r²SCAN run on Ti2Si3S (Cmcm, orthorhombic), (010) surface plane finished: work function = 5.20 eV
r²SCAN run on CaTiGe (P4/nmm) finished: density ρ = 3.98 g cm⁻³, formation energy ΔEcp relative to the most competing phases = 69 meV per atom, cohesion energy = 4.18 eV/atom, density of states at the Fermi level = 0.60 per eV per atom
r²SCAN run on CsY2AuO4 (P-3m1) finished: magnetic moment per atom = 0.00 μ_B/atom
PBEsol run on V17ZrB36 (P6/mmm, hexagonal) finished: volume = 7.8 Å³/atom
r²SCAN+U run on GdZn7Ni12O31F (Cm) finished: theoretical electronic band gap = 0.80 eV
HSE06 run on Cu4Si5O12 (P-421c, tetragonal), non-spin-polarized finished: theoretical electronic band gap = 3.66 eV
r²SCAN+D4 run on orthorhombic germanium monoselenide, (301) surface plane finished: surface formation energy = 0.31 J/m^2
r²SCAN+rVV10 run on Ga3Sb2P (Cc, monoclinic) finished: E_form = -0.28 eV/atom